DFT results

NbW3S5Se3 (space group Cm) / PBE+D3(BJ) (remark: doubtful) / average DOS within approximately ±0.4 eV of the Fermi level 0.254 states/eV per atom
ordered MgS0.25Se0.5Te0.25 (space group Cm, #8), neutral interstitial lithium atom, 32-atom cell, from the pure elements / MACE-MPA-0 (machine-learned potential) / defect formation energy -0.21 eV
GeSb2Se2Te2 (space group R3m, #160), 2D sheet, 2 layers / DFT (LDA) (remark: doubtful) / vacuum work function 5.49 eV
ordered Na0.5Li0.5NbO3 (space group R3m, #160) / DFT-PBEsol / direction-averaged hole mass m_h (harmonic mean) 1.596 mₑ